DFT results

We ran RPBE+D3 on the (10-10) surface plane of ZnO (8.4 Å thick film) and found that its calculated minimum direct band gap is 1.089 eV. In experiments on bulk ZnO (wurtzite, P63mc), the band gap is 3.2 eV.

We ran r2SCAN+D3(BJ)-ATM on In4AlGaAs6 [Cm] and found that its calculated minimum direct band gap is 0.573 eV.